| Compound | Space group | System | Method | Remark | Result |
|---|---|---|---|---|---|
| Sc8MnFeAl6 | I4/mmm | - | DFT (r2SCAN) | - | density of electronic states g(E) within roughly 0.4 eV on either side of the Fermi level 0.569 states/eV per atom; spin polarization ratio near the Fermi energy -17.97 %; maximum site-projected spin moment 3.763 μB; E_mix (ref. Sc4FeAl3 and Sc4MnAl3, both P4/mmm) -8.808 meV atom⁻¹ |
| Ti4Co3 | R-3 | Hf_Ti center (next to 7 Co and 7 Ti), 1 of 16 replaced | DFT (r2SCAN) | - | unit-cell edge length a 11.38 Å; cell parameter along the c axis 5.246 Å; mean dopant–neighbour distance over the 14 closest atoms 2.842 Å; relative variation of the volume per atom 1.512 % |
| K2NbCl2Br4 | C2/m | (001) surface plane, 17.7 Å thick film | DFT (PBEsol) | doubtful: the cell may not be fully relaxed | surface energy γ 0.08 J/m² |
| Cs2LaAgI6 | P-3m1 | - | DFT (PBEsol) | - | unit-cell edge length a 8.362 Å; cell parameter along the c axis 7.056 Å; calculated density 4.951 g/cm^3; ⟨dNN⟩ 3.255 Å; minimum distance between any two atoms 3.020 Å |
| CoPt2Al4 | R-3m | (0001) surface plane, 20.3 Å thick film | HSEsol+SOC | doubtful: the average over energy may be far from the value at the Fermi level itself, and can even change the other way | density of electronic states g(E) within roughly 0.2 eV on either side of the Fermi level 0.133 states/eV per atom |
| Mg2SSe | Pmmn | (100) surface plane, 9.4 Å thick film | DFT (PBEsol) | - | surface energy γ 0.94 J/m² |
| TlPdF3 | Pm-3m | neutral F interstitial, 40-atom cell | r²SCAN+SOC | - | density of electronic states g(E) within roughly 0.4 eV on either side of the Fermi level 0.279 states/eV per atom |
| Hf4TiC5 | I4/m | (100) surface plane, 7.2 Å thick film | SG4 | - | E_vac − EF 3.47 eV |
| zirconium germanate (ZrGeO4) | C2/c | Ta_Zr center, 1 of 4 replaced | DFT-LDA | - | net spin magnetisation per cell 0.997 μB; maximum site-projected spin moment 0.379 μB |
| manganese metagermanate (MnGeO3) | C2/c | (001) surface plane, 5.2 Å thick film | HISS | not the ground state | ionization energy 6.81 eV |
| pyrite-type ruthenium disulphide | Pa-3 | (110) surface plane, 7.9 Å thick film | DFT-LDA | doubtful: it includes the strain energy of another functional's geometry | surface energy γ 2.39 J/m² |
| Ti2Ir9Ni | P4/mmm | neutral H_i center, 48-atom supercell | rMS-RPBEl | - | density of electronic states g(E) within roughly 0.4 eV on either side of the Fermi level 0.894 states/eV per atom |